Formula	Space group	Theory	G-modulus [GPa]	Modulus of elasticity [GPa]	Negative ratio of transverse to axial strain	Density ρ [g/cm³]	Hydrostatic bulk modulus [GPa]	A^U
RuCr2Ta3	P4/mmm, #123	r²SCAN	95.8	253	0.32	13.8	239	0.49